DFT results

Compound  Case  Functional  Remark  Result
aqueous cleavage of the Si-Si bond of Si(SiH3)(PH2)(OH)-SiH3 (a cluster model of silicon with phosphorus) by water  3 additional explicit water molecules, pure water, associative mechanism  PBE0-D3(BJ)/SMD//B3LYP-D4  this method missed its lab check  overall free-energy barrier ΔG‡ (25 °C, largest climb from the reactants or any earlier minimum) 105.1 kJ/mol; log10 of the Eyring rate constant per bond (s⁻¹) in pure water at 25 °C -5.6
gaseous ReOF  name: fluorooxorhenium  binary-encounter-Bethe (BEB) theory on Hartree-Fock orbitals with an ωB97M-V threshold  not checked against measurements; Hartree-Fock's electronic state may differ from DFT's  maximum total ionisation cross section by electron impact 6.84 Å²; electron energy E_max at peak ionization cross section 91 eV
one Cl atom replacing one O atom in a-InGaZnO4 cooled at a rate of 3 K ps⁻¹  O site with Zn–O = 1.98 Å and In–O = 2.15, 2.17, 2.19 Å before defect formation  HSE06 hybrid DFT  a learned potential made the glass; not checked against measurements; one site in one model; includes a lasting rearrangement of the glass  (-/+) level's depth below the conduction band minimum -0.97 eV
an extra Tl atom in amorphous SiO2  charge +1, mean over cells  r2SCAN+rVV10 on r2SCAN geometries  the same calculation in r2SCAN missed its lab check; a learned potential made the glass  Em (10 Å, from lowest-energy site) 0.96 eV